Simulation summary

crystal & space group & case & functional & remark & result \\
\hline
ilmenite-type ZnTiO3 & R-3 & (0001) surface, 13.8 Å film & r2SCAN & doubtful: it includes the strain energy of another functional's geometry & surface formation energy 0.75 J/m² \\
chalcopyrite magnesium silicon nitride (110) surface & - & 4.9 Å slab & TPSS & - & ionisation energy 4.99 eV \\
WMo2Si6 (001) surface & C222, orthorhombic & 6.6 Å slab & PBEsol & - & work function Φ 4.32 eV \\
IrCo2Al & Immm, orthorhombic & - & PBE & doubtful: it includes the strain energy of another functional's geometry & formation energy per atom -0.26 eV per atom \\